Relaxed structures from a DFT study of the recoil ejection of F from the surface of fluorinated monoclinic HfO2(001), with 7.6 bridging F per nm², then modified (added HF: 0.9 per nm²)

They can include metastable forms, forms that only their symmetry keeps from distorting, and reference structures, such as a clean host or a free molecule. Many lattices were held, and may come from another functional. Learned potentials proposed many of the starting structures, and made any amorphous part.

A slab (17 F, 1 H, 32 Hf and 56 O atoms), relaxed in r2SCAN with the first 28 atoms held:
106
Lattice="10.179 0 0 0 10.3684 0 0 0 25.2" pbc="T T F"
F 4.031 1.17 2
F 9.121 1.17 2
F 4.032 6.354 2
F 9.121 6.354 2
O 4.256 3.743 2.235
O 9.346 3.743 2.235
O 4.256 8.927 2.235
O 9.346 8.927 2.235
F 1.398 0.967 2.609
F 6.487 0.967 2.609
F 1.398 6.151 2.609
F 6.488 6.151 2.609
Hf 3.034 4.912 3.149
Hf 8.123 4.912 3.149
Hf 3.034 10.096 3.149
Hf 8.123 10.096 3.149
Hf 0.001 2.387 3.374
Hf 5.09 2.387 3.374
Hf 0 7.572 3.374
Hf 5.09 7.572 3.374
O 1.676 3.53 3.748
O 6.765 3.53 3.748
O 1.676 8.714 3.748
O 6.765 8.714 3.748
O 3.606 1.24 4.465
O 8.695 1.24 4.466
O 3.606 6.424 4.466
O 8.695 6.424 4.465
O 4.031 3.891 4.759
O 9.12 3.893 4.76
O 4.027 9.079 4.769
O 9.126 9.078 4.762
O 0.854 1.6 5.26
O 5.934 1.602 5.261
O 0.845 6.792 5.256
O 5.941 6.786 5.254
Hf 7.545 2.771 5.645
Hf 7.549 7.959 5.65
Hf 2.461 2.776 5.656
Hf 2.449 7.967 5.659
Hf 4.704 0.226 6.112
Hf 9.815 0.22 6.113
Hf 4.708 5.411 6.1
Hf 9.79 5.414 6.1
O 1.267 4.225 6.423
O 6.356 4.219 6.427
O 6.361 9.412 6.421
O 1.283 9.411 6.461
O 8.237 1.325 7.04
O 3.134 6.512 7.037
O 8.228 6.51 7.038
O 3.132 1.324 7.077
O 3.607 3.837 7.32
O 8.688 3.846 7.322
O 8.707 9.027 7.325
O 3.613 9.037 7.353
O 5.476 0.936 7.942
O 0.397 6.14 7.923
O 5.468 6.124 7.931
O 0.395 0.946 7.953
Hf 2.061 4.965 8.235
Hf 7.116 4.934 8.261
Hf 2.071 10.14 8.326
Hf 7.133 10.11 8.258
Hf 4.282 2.374 8.741
Hf 9.341 2.384 8.693
Hf 4.289 7.595 8.729
Hf 9.394 7.584 8.714
O 5.892 3.55 9.101
O 0.79 3.582 9.078
O 0.845 8.733 9.106
O 5.942 8.698 9.067
O 7.779 1.262 9.607
O 7.815 6.446 9.606
O 2.711 6.468 9.613
O 2.673 1.308 9.725
O 8.225 3.913 9.899
O 3.132 3.954 9.867
O 8.257 9.103 9.886
O 3.196 9.12 9.955
O 5.047 1.647 10.616
O 10.121 1.673 10.594
O 5.083 6.788 10.613
O 10.153 6.838 10.629
Hf 1.596 2.825 10.864
Hf 6.738 2.76 11.001
Hf 6.778 7.914 10.959
Hf 1.675 7.958 10.986
Hf 8.794 0.256 11.218
Hf 3.713 5.442 11.221
Hf 8.796 5.442 11.219
Hf 3.814 0.263 11.462
F 5.38 9.273 11.634
F 0.272 4.228 11.714
F 5.341 4.192 11.738
F 0.262 9.409 11.708
O 7.604 1.438 12.142
O 2.491 6.59 12.144
O 2.218 1.404 12.236
O 7.589 6.6 12.152
F 2.708 3.91 12.299
F 7.804 3.997 12.348
F 7.808 9.171 12.325
F 2.646 9.16 12.391
F 4.469 0.741 13.198
H 2.429 1.617 13.157
